Computed values

monoclinic HfO$_{2}$($\bar{1}$11) chlorinated to 2.3 terminal and 6.9 bridging Cl per nm², F atom (bonded to 2 Hf of the surface) of reacted HF (split into F (on Hf) and H (on Cl)), θ = 0.76 nm⁻²
functional: r2SCAN on r2SCAN+rVV10 geometries
remark: other products may be lower
atoms-in-molecules (AIM) charge on F in the ground state: -0.76 e
Bader atomic charge q(F) in the core-hole final state, hole charge counted: -0.03 e
ΔN$_{Bader}$ of the adsorbate (core-hole state minus ground state, overestimates charge transfer): 0.28